MoC (space group P$\bar{6}$m2), 1/3[2$\bar{1}$$\bar{1}$0](01$\bar{1}$1) slip
functional: PBEsol on r²SCAN geometries
remark: not checked against measurements
unstable stacking fault energy γ$_{usf}$ with in-plane relaxation also allowed: 2424 mJ/m²

EI fragmentation Ta(SH)$_5$ + e⁻ → [SH]⁺ + Ta(SH)$_4$ + 2e⁻ (gas phase)
functional: PBE0-D3(BJ)//ωB97X-D3(BJ)
remark: not checked against measurements
thermochemical threshold at 0 K: 12.88 eV

clean Mo(110), C atom (bonded to 3 H and C; one of 4 alike) of intact adsorbed SiH3(NiPr2), coverage = 0.89/nm2
functional: r²SCAN+rVV10
remark: at best metastable, as a reacted form is lower
bond length d(C-H): 1.09 angstrom
C–C bond length: 1.52 angstrom
height along the surface normal, measured from the adsorbate-free slab's topmost heavy atom: 3.7 angstrom

TaF$_2$(NH$_2$) + F⁻ channel of DEA to gaseous TaF$_3$(NH$_2$)
functional: r²SCAN-D4//ωB97X-D3(BJ)
remark: not checked against measurements
thermochemical threshold at 0 K: 2.74 eV